Computed values

1. Cs2Li4BiSb [Pmm2]: r2SCAN+rVV10 volume 32.1 A^3/atom
2. L21 Au2DyIn: r²SCAN imaginary dielectric function ε$_{2}$ (interband only) at 0.5 eV 19, imaginary dielectric function ε$_{2}$ (interband only) at 0.75 eV 50, imaginary dielectric function ε$_{2}$ (interband only) at 1 eV 46, imaginary dielectric function ε$_{2}$ (interband only) at 1.25 eV 38, imaginary dielectric function ε$_{2}$ (interband only) at 1.5 eV 33, imaginary dielectric function ε$_{2}$ (interband only) at 2 eV 10
3. PbCuVO$_{4}$(OH) [No. 62]: r2SCAN+U average on-site plus induced spin moment μ$_{s}$ per Cu 1 μ_B
4. Y$_{5}$Ni$_{2}$Bi [No. 140]: r²SCAN Bi 6p PDOS per atom integrated over occupied states 3.8, Bi 6p-band center vs. E$_{F}$ (occupied states) -3.06 eV